Calculated properties

We ran WC on the intermetallic MoFe₄(001) surface (space group I4/mmm) (14.5-Å-thick slab) (remark: doubtful: it includes the strain energy of another functional's geometry) and found that its surface energy σ is 3.20 J/m^2.
When Ga3AlP2As2 (space group Pm) is calculated with HSE06 hybrid DFT, the volume is 21.6 Å³ per atom.